DFT (r2SCAN) predicts that Ti2Au3 (P4/nmm) has a mean atomic volume of 16.9 Å³ per atom.

DFT (r2SCAN) gives PtCaGe2 (Cmcm) a mean atomic volume of 20.4 Å³ per atom.

DFT (r2SCAN) predicts that Ir4HfMg3 (P4/mmm) has a mean atomic volume of 15.3 Å³ per atom.

DFT (r2SCAN) gives SnCuY (P4/nmm) a mean atomic volume of 22.0 Å³ per atom.

DFT (r2SCAN) gives Sc2ZrAu6 (C2/m) a mean atomic volume of 18.7 Å³ per atom.

r2SCAN+U gives IrMnMgO6 (P-31c) a mean atomic volume of 9.8 Å³ per atom.

DFT (r2SCAN) gives Pt8Ti2Si (Immm) a mean atomic volume of 15.3 Å³ per atom.

DFT (r2SCAN) gives InRu3Hf2 (P4/mmm) a mean atomic volume of 16.7 Å³ per atom.

DFT (r2SCAN) gives LaNi2P4 (I4/mmm) a mean atomic volume of 16.6 Å³ per atom.

DFT (r2SCAN) gives NiSbF (Pmn2_1) a mean atomic volume of 16.9 Å³ per atom.

DFT (r2SCAN) predicts that Al3Ti2Hf3 (P6_3/mcm) has a mean atomic volume of 18.7 Å³ per atom.

r2SCAN+rVV10 gives Ca4Sb2S (I4/mmm) a mean atomic volume of 30.6 Å³ per atom.

DFT (r2SCAN) predicts that RhBa3C4 (C2/m) has a mean atomic volume of 21.8 Å³ per atom.

DFT (r2SCAN) predicts that ordered Mn2In0.5Ga0.5C (P-6m2) has a mean atomic volume of 12.1 Å³ per atom.

DFT (r2SCAN) gives ZnPd6Sr2B (R-3m) a mean atomic volume of 18.5 Å³ per atom.

DFT (r2SCAN) predicts that LaZnGeF (P4/nmm) has a mean atomic volume of 18.4 Å³ per atom.

DFT (r2SCAN) gives NiLaLiP2 (P4/nmm) a mean atomic volume of 16.9 Å³ per atom.

DFT (r2SCAN) gives SrMg6Sn6 (Immm) a mean atomic volume of 25.2 Å³ per atom.

r2SCAN+U predicts that LiPuO6P (P-1) has a mean atomic volume of 13.2 Å³ per atom.

r2SCAN+rVV10 gives C10H13ClN2O4S (C2/m) a mean atomic volume of 10.1 Å³ per atom.

r2SCAN+rVV10 gives C8HF7N2 (P3_2) a mean atomic volume of 11.4 Å³ per atom.

DFT (r2SCAN) gives PtFr4S (P4/mmm) a mean atomic volume of 47.7 Å³ per atom.

DFT (r2SCAN) gives Ni6Si5 (P2_1/m) a mean atomic volume of 12.0 Å³ per atom.

DFT (r2SCAN) predicts that Al11CuY (C2/m) has a mean atomic volume of 16.8 Å³ per atom.